{"formula": "polar orthorhombic (Pca21) Hf0.5Zr0.5O2 with Sn on 6.25% of the cation sites", "case": "(001) film at 0% biaxial strain, one quasi-random Hf15Zr15Sn2O64 cell", "xc": "r2SCAN+rVV10", "effective number of nearest neighbors of Sn": 6.5, "mean interatomic distance from Sn to its bonded neighbors [Å]": 2.115, "effective number of nearest neighbors of Hf": 6.8, "mean interatomic distance from Hf to its bonded neighbors [Å]": 2.132, "effective number of nearest neighbors of Zr": 6.8, "mean interatomic distance from Zr to its bonded neighbors [Å]": 2.145}